At the transition-state theory on HSE06-D3(BJ)//r2SCAN+rVV10 level, the reaction O-H* + RuCpEt(CO)2 → O-Ru(C5H5)(CO)2* + C2H6 (RuCpEt(CO)2 = dicarbonyl(cyclopentadienyl)(ethyl)ruthenium) at a full inhibitor layer of (dimethylamino)trimethylsilane (bound by SiMe3(NMe2) + H* → SiC3H9* + C2H7N; 2.8 per nm²) on amorphous SiO$_{2}$ with 4.1 OH per 100 Å² of surface (cell footprint 1.45 nm², gas pressure set to 10 Pa) (remark: not checked against measurements; from a constrained structure, not a true saddle; one patch of a glass that a learned potential made; the slab has a lower form; with estimated vibrations) shows a log10 k$_{fwd}$ (k$_{fwd}$ in s⁻¹, adsorbed reactant) at 250 °C of -25.1.